Simulation summary

crystal & case & method & remark & result \\
\hline
reaction (Cp)* → cyclo[CCHCHCHCH]* + H* on Si-terminated ZrSi2(021) (axes c < a < b) & - & optB88-vdW//rev-vdW-DF2 & not checked against measurements & ΔE$_{r}$ (each adsorbed species calculated separately) -0.52 eV \\
CH$_{3}$C(C)CHC(CH$_{3}$)CH$_{2}$O + O → CH$_{3}$C(C)CHC(CH$_{3}$)CHO + OH reaction with all species adsorbed on Ru(10$\bar{1}$1) & - & r²SCAN+rVV10//rev-vdW-DF2 & not checked against measurements & ΔE$_{r}$ (each adsorbed species calculated separately) -0.28 eV \\
OH-covered Cu$_{2}$O(100) (5.6 bridging OH per nm²), a model for native Cu oxide & reaction Ru(C6H6)(chd) → C12H13Ru* + H* (by C-H scission, and then H2O leaves to the gas, taking the surface's OH with it; Ru(C6H6)(chd) = (benzene)(1,3-cyclohexadiene)ruthenium), 1.43 nm² surface unit cell & HSE06-D3(BJ)//r²SCAN+rVV10 & not checked against measurements & adsorbed-product state energy with respect to the isolated reactants (with annealing of the surface) -0.96 eV; reaction energy from the separated reactants to the separated products, with the surface annealed -0.32 eV; byproduct desorption energy, E$_{des}$ 0.64 eV \\
amorphous Al2O3 with 7.2 OH per nm² & reaction O-H* + MoO2Cl2 → O-MoO2Cl* + HCl at a full inhibitor layer of pyrrole (bound by pyrrole + OH* → C4H4N* + H2O; 2.7 per nm²), less one molecule per cell,, 1.11 nm² cell & optB88-vdW//r²SCAN+rVV10 & not checked against measurements; one patch of a glass that a learned potential made; the slab has a lower form & reaction energy with the products still adsorbed, referenced to the separated reactants -0.75 eV; overall reaction energy, separated reactants to separated products -0.18 eV \\
β-Si3N4(0001) with 6.0 NH2 and 6.0 NH per nm² & etch step (*N)2ZrF2 + HF(g) + H2O(g) → (*N)ZrF3 + *NH + H2O(g) (HF breaking the Zr-N back bond, with H2O as the proton's relay; once the site has reacted with 1 HF; Zr in place of the reacting Si atom; the site also has a dative bond to *NH; the site also has a dative bond to *NH2), 1.50 nm² cell & r²SCAN+rVV10 & not checked against measurements; other bonds change too & E(separated products) − E(separated reactants) at the best site found -1.42 eV \\
the reaction SiH2Cl* → SiHCl* + H* on Rh(211) & - & r²SCAN+rVV10//rev-vdW-DF2 & not checked against measurements; a bond is so stretched that an adsorbate may be little more than its pieces; the slab's lower magnetic state isn't used & ΔE$_{r}$ (each adsorbed species calculated separately) -0.62 eV \\
CHC* dissociation into CH* and C* on Mo(110) with 6.2 preadsorbed O atoms per nm² & 1.12 nm² surface supercell & r²SCAN+rVV10//rev-vdW-DF2 & not checked against measurements; the layer rearranges into a higher form than its reference, and a lower one may exist & ΔE$_{r}$ (each adsorbed species calculated separately) -0.33 eV \\
reaction chd* → cyclo[CH2CHCHCHCHCH]* + H* on Si-terminated hexagonal MoSi2(10-11) & chd: 1,3-cyclohexadiene & RPBE//rev-vdW-DF2 & not checked against measurements & ΔE$_{r}$ (each adsorbed species calculated separately) 0.57 eV \\